DFT results

Formula  Symmetry  System  Theory  Vacuum work function [eV]
Fe3VZr2 (01-12)  R-3m, rhombohedral  VFe termination above Zr  r2SCAN meta-GGA  3.94
Al4Ga3MgBa2 (001)  P-4m2, tetragonal  a half layer of Ba termination above Al  r2SCAN meta-GGA  2.07
Ir3Fe (001)  I4/mmm, tetragonal  FeIr termination above 2 Ir  r2SCAN meta-GGA  5.26
PtPb3Bi  P42/mnm  (210) surface, ending in Bi over half a plane of Pb, Pt and Pb  r2SCAN+rVV10  3.95